## initially bare 4H-SiC(11-20) after adsorption of 0.9 HF per nm², 1.07 nm² cell
r²SCAN+rVV10 results
remark: from a provisional projection
baseline mean ICOHP per surviving C–Si back bond, prior to modification, surface C that goes on to bond 1 added H: -8.53 eV
⟨ICOHP⟩ of intact C–Si backbonds, after modification, surface C with 1 added H: -7.29 eV